Simulation summary

formula, case, functional, remark, ¹¹⁵In quadrupolar coupling constant C_Q [MHz], EFG tensor asymmetry
amorphous InGaZnO4, "In atom (bonded to 6 O; 3.61 Å from the defect) at interstitial H (charge +1; as a hydroxyl; nearest metals Ga at 2.6 Å, In at 2.6 Å, Zn at 2.6 Å, Zn at 2.9 Å and Ga at 3.2 Å)", DFT-r2SCAN, "such values missed their lab check, which had only other elements; a learned potential made the glass; includes a lasting rearrangement of the glass", -171, 0.68